formula	space group	system	functional	remark	result
4-formula-unit perovskite SrTiO3 cell containing 1 Ga and 1 Nb in place of Ti atoms	-	most stable arrangement identified, P4 cell fully relaxed at 0 GPa	r²SCAN+rVV10	not checked against measurements	ECoN(Nb) 6; maximum niobium offset with respect to its site in the ideal structure 0.01 angstrom; avg. bond distance for Ga 1.975 angstrom; shortest Ga–X bond (X = any bonded atom) 1.966 angstrom; ECoN(Ga) 6; maximum gallium offset with respect to its site in the ideal structure 0.00 angstrom
gallium(III) phosphide (GaP)	F-43m, no. 216	(110) antiphase boundary, hole-doped to 10×10²⁰ free carriers/cm³, after lateral sliding from ideal registry	PBEsol on r²SCAN geometries	not checked against measurements	planar fault energy 402 mJ/m²
C	Fd-3m	H migration by the interstitial mechanism, path: the lowest for long-range travel, charge +1	PBEsol	-	barrier height for migration 0.06 eV
amorphous SiO2 with 4.1 OH per nm²	-	reaction O-[C4H12NSi]* + AlMe3 → O-AlMe2* + [C4H12NSi]Me (AlMe3 = trimethylaluminium) at a full inhibitor layer of bis(dimethylamino)dimethylsilane (bound by SiMe2(NMe2)2 + H* → SiC4H12N* + C2H7N; 2.1 per nm²), 1.45 nm² cell	r²SCAN+rVV10	not checked against measurements; one patch of a glass that a learned potential made; other bonds change too; the slab has a lower form	overall reaction energy, separated reactants to separated products -1.07 eV
isolated system of one neutral zirconium atom and one neutral xenon atom	-	lowest potential curve found, separated-atom asymptote set to zero	scalar-relativistic r²SCAN	not checked against measurements; r2SCAN's free Zr atom has a configuration that isn't the lowest in CCSD(T)	interaction energy ΔE_int at 3 Å -0.002 eV; interaction energy ΔE_int at 3.25 Å -0.072 eV
substitutional F on the O site in amorphous In-Zn-O (In:Zn = 1:5)	-	charge -1, as a fluoride ion, with two electrons trapped near it, with F bonded to Zn at 2.03 Å, Zn at 2.05 Å, Zn at 2.11 Å	r2SCAN	a learned potential made the glass; in a larger cell the conduction band may take its electrons	highest local vibrational mode frequency of the defect (harmonic, frozen host) 372 cm-1; net Bader charge of that fluorine atom -0.81 e
one K atom on free-standing monolayer GaS with one S vacancy in the upper face	-	where it lands from above, in a periodic sheet of 63 atoms	r²SCAN+rVV10	-	absolute HOMO level on the vacuum scale, atom side -3.90 eV; E_LUMO vs. vacuum level on the side with the atom -3.27 eV
diamond cubic Si	Fd-3m	Au on Si's site next to interstitial C, charge -2, spin 1/2, about Cs symmetry, nucleus: Si with 1 C at 1.82 Å, 3 Si at 2.34 to 2.49 Å and 1 Au at 2.52 Å, 1.82 Å from the atom with the most spin	DD-PBE0 on HSE06 geometries	another electronic state than HSE06's; the isotropic part lacks core polarization	Si-29 contact hyperfine constant 12.7 MHz; anisotropic ²⁹Si hyperfine constant b (A∥ = a + 2b) -0.33 MHz